Calculated properties

[r2SCAN+rVV10] initially bare α-Al2O3(0001), after replacing 5.1 O per nm² by S, 1.37 nm² cell (remark: a rebuilt layer, which a real surface needn't reach): mean QTAIM (Bader) atomic charge in the starting surface, surface Al subsequently bonded to 1 added S = 2.57 e, ⟨q_Bader⟩ after modification, surface Al coordinated by 1 added S = 2.52 e, starting mean length of the surviving Al–O back bonds at surface Al to which 1 added S will be bonded = 1.808 Å, mean Al–O back-bond length after modification, intact back bonds of surface Al bonded to 1 added S = 1.816 Å